DFT results

Q: What does r2SCAN+rVV10 give for tetragonal Ba<sub>3</sub>Ge<sub>4</sub> (barium germanide) in P-4m2, no. 115?
A: The density is 5.44 g/cm³, the energy above competing phases is 81 meV/atom, the cohesive energy is 3.90 eV/atom and the states at Fermi level is 0.51 per eV per atom.

Q: What does r2SCAN+rVV10 give for orthorhombic As<sub>2</sub>Te<sub>3</sub> in Pnn2, no. 34?
A: The density is 5.76 g/cm³, the energy above competing phases is 29 meV/atom and the cohesive energy is 2.70 eV/atom.
Experimentally, As2Te3 (C2/m) has a cohesive energy of 2.64 eV per atom (heats of formation). Experimentally, As2Te3 (monoclinic, C2/m) has a density of 6 g/cm³ (single crystal, 293 K).

Q: What does r2SCAN+rVV10 give for cubic Na<sub>3</sub>Ba<sub>13</sub>Ir<sub>4</sub> intermetallic in Im-3m, no. 229?
A: The density is 4.71 g/cm³ and the cohesive energy is 3.24 eV/atom.

Q: What does r2SCAN+rVV10 give for cubic BaTiO3 in Pm-3m?
A: The density is 6.13 g/cm³, the energy above competing phases is 5 meV/atom and the cohesive energy is 6.62 eV/atom.
Experiment gives it a density of 6.017 g/cm³ (cubic, above 393 K).

Task: estimate the r²SCAN result for monoclinic ordered Hf<sub>2.5</sub>Zr<sub>0.5</sub>S<sub>4</sub> in Pm, no. 6.
Answer: density 7.69 g/cm³, energy above competing phases 18 meV/atom, cohesive energy 6.12 eV/atom and states at Fermi level 0.10 per eV per atom

Task: estimate the r2SCAN+rVV10 result for trigonal PtSeS in P3m1, no. 156.
Answer: density 8.55 g/cm³, energy above competing phases 11 meV/atom and cohesive energy 4.40 eV/atom

Task: estimate the r²SCAN result for m-Nb<sub>12</sub>O<sub>29</sub>.
Answer: density 4.55 g/cm³, energy above competing phases -7 meV/atom, cohesive energy 6.77 eV/atom and states at Fermi level 0.16 per eV per atom

Q: What does r²SCAN give for cubic CrHf<sub>2</sub>N<sub>4</sub> (chromium hafnium nitride) in Fd-3m, no. 227?
A: The density is 9.10 g/cm³, the energy above competing phases is 292 meV/atom and the cohesive energy is 6.26 eV/atom.

Q: What does r2SCAN+rVV10 give for triclinic Pt<sub>4</sub>Br<sub>5</sub>F<sub>11</sub> in P1, no. 1?
A: The density is 6.53 g/cm³, the energy above competing phases is 21 meV/atom and the cohesive energy is 3.16 eV/atom.

Task: estimate the r²SCAN result for trigonal LaHfTaO<sub>6</sub> (lanthanum hafnium tantalum oxide) in P312, no. 149.
Answer: density 7.66 g/cm³, energy above competing phases 49 meV/atom and cohesive energy 7.48 eV/atom

Task: estimate the r2SCAN+rVV10 result for BiTe2 in P-3m1.
Answer: density 7.72 g/cm³, energy above competing phases 125 meV/atom, cohesive energy 2.62 eV/atom and states at Fermi level 0.70 per eV per atom

Q: What does r²SCAN give for orthorhombic NaMgWN<sub>3</sub> (sodium magnesium tungsten nitride) in Pca2<sub>1</sub>, no. 29?
A: The density is 5.29 g/cm³, the energy above competing phases is 42 meV/atom and the cohesive energy is 4.98 eV/atom.

Q: What does r2SCAN+rVV10 give for monoclinic Cr<sub>2</sub>Ge<sub>3</sub>O<sub>12</sub> in C2/c, no. 15?
A: The density is 5.14 g/cm³, the energy above competing phases is 100 meV/atom and the cohesive energy is 4.88 eV/atom.

Task: estimate the r²SCAN result for cubic BaMgAl<sub>4</sub>CSe<sub>6</sub> in F-43m, no. 216.
Answer: density 4.25 g/cm³, energy above competing phases 23 meV/atom and cohesive energy 4.35 eV/atom

Q: What does BEEF-vdW give for orthorhombic Ir<sub>2</sub>Zn<sub>2</sub>B (iridium zinc boride) in Immm, no. 71?
A: The density is 12.61 g/cm³, the energy above competing phases is 15 meV/atom and the states at Fermi level is 0.22 per eV per atom.

Q: What does r²SCAN give for Sc6Pd6CuAl16 in Fm-3m?
A: The density is 4.90 g/cm³, the energy above competing phases is 20 meV/atom, the cohesive energy is 4.50 eV/atom and the states at Fermi level is 0.41 per eV per atom.

Task: estimate the r2SCAN+D4 result for rhombohedral Sb<sub>4</sub>Te<sub>7</sub> in R-3m, no. 166.
Answer: density 6.38 g/cm³, energy above competing phases 38 meV/atom and states at Fermi level 0.43 per eV per atom

Task: estimate the r²SCAN result for rhombohedral HfZn intermetallic in R-3m, no. 166.
Answer: density 11.47 g/cm³, energy above competing phases 14 meV/atom, cohesive energy 4.15 eV/atom and states at Fermi level 0.60 per eV per atom

Task: estimate the r²SCAN result for hexagonal Hf<sub>2</sub>Pb intermetallic in P6<sub>3</sub>/mmc, no. 194.
Answer: density 14.08 g/cm³, energy above competing phases 76 meV/atom, cohesive energy 5.23 eV/atom and states at Fermi level 0.39 per eV per atom

Task: estimate the r2SCAN+rVV10 result for rhombohedral NaLi<sub>5</sub>LaSb<sub>3</sub> (sodium lithium lanthanum antimonide) in R3m, no. 160.
Answer: density 4.32 g/cm³, energy above competing phases 5 meV/atom and cohesive energy 3.07 eV/atom

Q: What does r2SCAN+rVV10 give for tetragonal Li<sub>2</sub>ZnSnTe<sub>4</sub> (lithium zinc tin telluride) in I-4, no. 82?
A: The density is 4.75 g/cm³, the energy above competing phases is 2 meV/atom and the cohesive energy is 2.95 eV/atom.

Q: What does r2SCAN+rVV10 give for monoclinic MgAl<sub>2</sub>TeSe<sub>3</sub> in Cm, no. 8?
A: The density is 3.94 g/cm³, the energy above competing phases is 30 meV/atom and the cohesive energy is 3.85 eV/atom.

Q: What does r²SCAN give for triclinic Li<sub>10</sub>Mg<sub>9</sub>Ta<sub>4</sub>O<sub>24</sub> (lithium magnesium tantalum oxide) in P1, no. 1?
A: The density is 5.20 g/cm³ and the energy above competing phases is 9 meV/atom.

Q: What does r²SCAN give for monoclinic Sr<sub>3</sub>Al<sub>2</sub>P<sub>4</sub> (strontium aluminum phosphide) in C2/c, no. 15?
A: The density is 3.26 g/cm³, the energy above competing phases is -48 meV/atom and the cohesive energy is 4.09 eV/atom.

Task: estimate the r2SCAN+rVV10 result for tetragonal KAlTe<sub>2</sub> (potassium aluminum telluride) in I4/mcm, no. 140.
Answer: density 4.21 g/cm³ and cohesive energy 3.37 eV/atom

Q: What does r²SCAN give for orthorhombic Th<sub>3</sub>ZrNi<sub>4</sub> intermetallic in Pmm2, no. 25?
A: The density is 10.54 g/cm³, the energy above competing phases is 28 meV/atom, the cohesive energy is 5.64 eV/atom and the states at Fermi level is 0.71 per eV per atom.

Q: What does r2SCAN+rVV10 give for B3 LiCl?
A: The density is 1.75 g/cm³ and the cohesive energy is 3.57 eV/atom.
In experiments on LiCl (Fm-3m), the density is 2.068 g/cm³ (single crystal, 295 K) and the cohesive energy is 689.66 kJ/mol (standard enthalpy of atomisation at 298 K).

Q: What does r2SCAN+rVV10 give for trigonal Bi<sub>2</sub>Mg<sub>8</sub>Te<sub>5</sub> (bismuth magnesium telluride) in P3m1, no. 156?
A: The density is 4.21 g/cm³, the energy above competing phases is 43 meV/atom and the cohesive energy is 2.88 eV/atom.

Q: What does r2SCAN+rVV10 give for Cd7Zn2S8Cl2 in P-4m2?
A: The density is 4.51 g/cm³, the energy above competing phases is 32 meV/atom and the cohesive energy is 3.00 eV/atom.

Q: What does r2SCAN+rVV10 give for orthorhombic RbSm<sub>2</sub>CuS<sub>4</sub> (rubidium samarium copper sulfide) in Cmcm, no. 63?
A: The density is 4.98 g/cm³ and the energy above competing phases is -22 meV/atom.

Q: What does r²SCAN give for monoclinic Ba<sub>3</sub>SnSi<sub>2</sub>O<sub>8</sub> in C2, no. 5?
A: The density is 5.31 g/cm³ and the cohesive energy is 5.84 eV/atom.

Task: estimate the r²SCAN result for tetragonal BaAl<sub>3</sub>Si (barium aluminum silicide) in P4/nmm, no. 129.
Answer: density 3.63 g/cm³, energy above competing phases 45 meV/atom, cohesive energy 3.78 eV/atom and states at Fermi level 0.31 per eV per atom